CsKH₆SnO₆ in R3, No. 146, +2% (0001) biaxial strain / MACE-MPA-0 (machine-learned potential) / E_strained − E_unstrained: 0.364 meV atom⁻¹ / avg. in-plane stress (+ = tension): 0.230 GPa
Al₃Rh in Pm3̄m, No. 221, -1% uniaxial strain parallel to [111] / PET-OMat-S (machine-learned potential) / E_strained − E_unstrained: 0.619 meV atom⁻¹ / uniaxial stress (tension positive): -1.413 GPa
ordered In₀.₅Ga₀.₅P in P3m1, No. 156, +1.6% strain along [0001], no Poisson relaxation / GFN1-xTB (tight binding) / E_strained − E_unstrained: 2.796 meV atom⁻¹ / uniaxial stress (tension positive): 2.283 GPa
GaTlTe₂, free-standing 2D crystal, uniaxial ΔL/L0 = +0.75% along the in-plane direction orthogonal to a shortest lattice vector / PBEsol / E_strained − E_unstrained: 0.247 meV atom⁻¹ / uniaxial stress (tension positive): 0.330 N/m
GeSi₂O₆ in C2, No. 5, +1% (001) biaxial strain / rigid-ion Morse (force field) / E_strained − E_unstrained: 0.626 meV atom⁻¹ / avg. in-plane stress (+ = tension): 0.717 GPa
ordered ScIn₀.₅Ga₀.₅O₃ in R3, No. 146, (0001) biaxial strain, ε∥ = -3.6%, ε⊥ = 0 / SevenNet-l3i5 (machine-learned potential) / E_strained − E_unstrained: 44.85 meV atom⁻¹ / avg. in-plane stress (+ = tension): -18.27 GPa
moissanite-6H (SiC), -0.5% uniaxial strain parallel to [112̄0] / PET-MAD-S 1.6 (machine-learned potential) / E_strained − E_unstrained: 0.343 meV atom⁻¹ / uniaxial stress (tension positive): -2.144 GPa
Ni₇CoSi₃Ge in Pm, No. 6, +2.4% strain along [001], no Poisson relaxation / PET-OMat-S (machine-learned potential) / E_strained − E_unstrained: 5.853 meV atom⁻¹ / uniaxial stress (tension positive): 6.736 GPa